Computed values

Task: estimate the DFT (r2SCAN) result for Ga2Al3P3N2 (space group R3m).
Answer: lowest q = 0 optical phonon frequency ν_opt (minus sign if imaginary) 70.95 cm-1